Simulation summary

Calculations on Sr4HfO6 in R-3c with an optimally tuned hybrid (PBE-based, with a spin-orbit correction) yield a calculated Eg^dir − Eg (optimally tuned hybrid) of 0.00 eV. Calculations on Au1 Ni1 O4 Rb2 in Amm2 with DFT-r2SCAN yield a maximum local moment m_max of 0.71 μB, a volume magnetization μ0M of 0.00 T and an energy of the lowest non-ferromagnetic order relative to the ferromagnetic state of -5 meV per magnetic atom. Calculations on F6 Mn1 Sn1 in R-3 with r²SCAN+U yield a formation energy per atom of -2.9 eV/atom. Calculations on Sc7Ga2Te2 in C2/m with r²SCAN+rVV10 yield a bulk elastic modulus of 72 GPa. With DFT-r2SCAN, we obtain for Si1 Y2 in Cmcm a magnetic moment per atom of 0.0 Bohr magnetons per atom. Calculations on Ag1 Sb1 Te1 in C2/m with r²SCAN+rVV10 yield a formation energy per atom of 0.0 eV/atom. With DFT-r2SCAN, we obtain for Pr2Ni3Si5 in Ibam a resistivity ρ at 300 K of 24 μΩ cm. With DFT-r2SCAN, we obtain for Li2 Nb4 O12 Zn1 in P1 a formation energy per atom of -2.7 eV/atom. When B (β-B, R-3m) is measured, the thermal conductivity is 27 W/(m K). With DFT-HSE06, we obtain for alpha-B in R-3m (temperature: 300) a lattice thermal cond. κ_latt ∥ c (T = 300 K, HSE06, Boltzmann eq.) of 195.85 W/m-K. With DFT-r2SCAN, we obtain for As4 Be1 Pb2 Zn1 in I-4 (remark: without scattering by electrons) a lattice thermal conductivity along the a axis at 300 K from the Boltzmann transport equation with r2SCAN of 10.28 W/m-K, a lattice thermal conductivity along the b axis at 300 K (BTE, r2SCAN) of 10.28 W/m-K, a c-axis lattice thermal conductivity at 300 K from the Boltzmann transport equation with r2SCAN of 8.71 W/m-K, a mean κ_lat at 300 K with no phonon–isotope scattering (r2SCAN phonon BTE) of 9.84 W/m-K and a phonon thermal conductivity κph in the direction where it is highest, from the Boltzmann equation with r2SCAN at 300 K of 10.28 W/m-K. Calculations on Ba1 Cu1 S3 Y1 in Cmcm with HSE06, on the structure from r²SCANh, of the electrons alone, at long wavelengths yield a refractive index n (HSE06) of 2.371 and a birefringence at the HSE06 level of 0.132. Calculations on KNaNbOF5 in P4/nmm with DFT-r2SCAN yield a magnetic moment per atom of 0.0 Bohr magnetons per atom.